crystal & symmetry & system & functional & calculated minimum direct band gap [eV] \\
\hline
CdZnP2S6 & No. 5 & +2% biaxial strain in the (001) plane & HSE06@PBE & 3.282 \\
MgCd2ZnTe4 & No. 8 & - & PBEsol+D3(BJ) & 0.902 \\
cubic PbTiO3 & Pm-3m & started as Pm-3m & DFT-LDA & 1.526 \\
ScInAlN3 & No. 156 & +1.5% uniaxial strain along [11-20], other dimensions held & r2SCAN meta-GGA & 2.192 \\
Hf2Si3C5 & No. 156 & +2% biaxial strain in the (11-20) plane & HSE06@PBE & 1.968 \\
ScTaO4 & No. 7 & - & PBE0 & 5.363 \\
PbHgSSe & No. 160 & at 1 GPa & HSE06@PBE & 1.217 \\
Sn2ZrTiO6 & R3m & - & PBE0 & 4.049 \\